Simulation summary

formula & system & method & remark & share of the conduction band edge on Ti [%] & spin splitting of the conduction band edge (minority minus majority) [eV] \\
\hline
Ti-doped α-Ga$_{2}$O$_{3}$ (R-3c) with 3.12% of the Ga sites substituted (1.3×10²¹ cm⁻³) & neutral dopant array, unrelaxed cell (undoped r2SCAN lattice), site symmetry 1, SOC off & HSE06 on r²SCAN geometries & not checked against measurements; another form is close in energy, and other methods may prefer it & 0.3 & 0.005 \\
InP:Ti (F-43m, N_Ti = 6.1×10²⁰ cm⁻³, 3.12% of In sites) & neutral dopants in periodic images, cell of undoped host at r2SCAN+rVV10, -42m, no SOC & TASK on r²SCAN geometries & not checked against measurements; another form is close in energy, and other methods may prefer it & 0.4 & 0.006 \\